Calculated properties

[optB88-vdW on rev-vdW-DF2 geometries] bare (10-10) surface of AlN, ordered monolayer of the sulfonic acid C10H5F17O3S (R-SO3H → RSO3* + H*, R = 1H,1H,2H,2H-perfluorodecyl, H* on a surface anion) (remark: not checked against measurements; a small difference, which magnifies errors): grafting energy per additional molecule between grafting densities of 2.16 and 2.59 nm⁻² (negative = favourable) = -6.2 eV, grafting energy per additional molecule between grafting densities of 2.59 and 3.24 nm⁻² (negative = favourable) = -6.6 eV